{"formula": "Sn3S4Se2", "sg": "#12", "case": "2D slab, 2 ML", "xc": "HSE06@PBE", "calculated lowest direct band-gap energy E_dir [eV]": 1.638}
{"formula": "Hf4O (1 1 0) surface", "sg": "#43", "case": "14.9 Å thick film", "xc": "r2SCAN+rVV10", "work function [eV]": 3.5}
{"formula": "Ti2WNb2C5", "sg": "#160", "xc": "hybrid DFT (HSE06)", "density of electronic states g(E) within roughly 0.4 eV on either side of the Fermi level [states/eV per atom]": 0.254}
{"formula": "PdV2S2Se4", "sg": "C2/m", "xc": "r2SCAN+rVV10", "volume [A^3/atom]": 19}
{"formula": "RhCu2Al4", "sg": "#65", "case": "Mn_Cu, 1/8 substitution", "xc": "hybrid DFT (HSE06)", "density of electronic states g(E) within roughly 0.4 eV on either side of the Fermi level [states/eV per atom]": 0.208}
{"formula": "IrNi", "sg": "#141", "xc": "SevenNet-0 (machine-learned potential)", "c44 [GPa]": 91.62, "VRH Poisson's ratio": 0.412, "speed of sound (longitudinal, polycrystalline) [km/s]": 4.612, "polycrystalline transverse sound velocity [km/s]": 1.782, "Debye temperature from elastic constants [K]": 257.9}
{"formula": "In7P2As4Sb", "sg": "#1", "case": "neutral As_P (site 2 of 2), periodic cell with 42 atoms", "xc": "N12", "calculated gap between the highest occupied and lowest unoccupied levels [eV]": 0.000}
{"formula": "Y4InSnC2", "sg": "P-6m2", "case": "(11-20) surface, 5.4 Å film", "xc": "vdW-DF2", "remark": "doubtful: it includes the strain energy of another functional's geometry", "surface energy per unit area [J/m2]": 1.2}